DFT results

DFT-PBEsol gives Ir7Ga3 (C2/m) an Ir-site bond length averaged over the 14 nearest neighbours of 2.830 Å.